Simulation summary

r²SCAN gives Sr7Sn3N2 (strontium tin nitride) [Cmmm] an occupation n_5s per Sn atom of 1.7, a Sn 5s-band center vs. E_F (occupied states) of -6.79 eV, an occupation n_5p per Sn atom of 3.8, a Sn 5p-band center vs. E_F (occupied states) of -1.42 eV, an occupation n_2p per N atom of 4.9 and a N 2p-band center vs. E_F (occupied states) of -1.52 eV.
r²SCAN gives the Y-Cu-Au-Ga compound Y2CuAu4Ga3 [P-4m2] an interband contribution to ε_2 at 3 eV of 10 and an interband contribution to ε_2 at 5 eV of 7.4.
r²SCAN predicts that the Sc-Mg-Fe compound Sc2Mg2Fe [I4/mmm] has a reflectance dip wavelength of 400 nm and a reflectance at the dip minimum of 52 %.
r²SCAN gives Y2Pt4AuGe3 (yttrium platinum gold germanide) [P-4m2] an occupation n_4s per Ge atom of 1.5, a Ge 4s-band center vs. E_F (occupied states) of -9.49 eV, an occupation n_4p per Ge atom of 3.0 and a Ge 4p-band center vs. E_F (occupied states) of -4.24 eV.